DFT results

* wurtzite GaN, Ti interstitial (Tiᵢ), charge +3, spin 1/2, about Cs symmetry, nucleus: Ga with 4 N at 1.83 to 2.21 Å, 1 Ti at 2.46 Å and 3 Ga at 2.63 to 2.72 Å, 2.46 Å from the atom with the most spin: r²SCAN on HSE06 geometries ⁶⁹Ga quadrupolar coupling constant CQ -56.4 MHz, spin density integrated over the atom's Voronoi cell 0.040 electrons